DFT results

Cd<sub>2</sub>Si<sub>2</sub>PSbAs<sub>2</sub> (C2, #5), under uniaxial strain of +2% in the [010] direction by HSE06 -> average volume per atom 25 Å^3/atom
intermetallic NiIr<sub>5</sub> (P-6m2, #187) by PBEsol -> bulk modulus 355 GPa
intermetallic HfTaNbCu (F-43m, #216) by LDA -> average volume per atom 16 Å^3/atom
NiCoS2 (P-4m2) by rev-vdW-DF2 (remark: not the ground state) -> net magnetization 0.1 Bohr magnetons per atom
intermetallic ZrNi<sub>5</sub> (Cmmm, #65), under uniaxial strain of +1.6% in the [010] direction by r2SCAN -> electronic density of states near the Fermi level (within about 0.2 eV) 1.003 states/eV per atom, ΔE vs. the undeformed cell 1.336 meV/atom, longitudinal stress in uniaxial tension (+) or compression (−) 1.985 GPa
Ti2HgCl4 (C2/m), at 1.5 GPa by LDA (remark: without LO-TO splitting) -> highest Γ-point phonon frequency 427 cm⁻¹
AgCuSrGeS<sub>3</sub>Se (P1, #1) by HISS (remark: doubtful: this method may have relaxed the cell to another structure than the given one) -> theoretical energy gap 2.3 eV
CdCu<sub>2</sub>SiSe<sub>2</sub>Te<sub>2</sub> (C2, #5) by MACE-MPA-0 (machine-learned potential) -> E<sub>f</sub> -0.3 eV per atom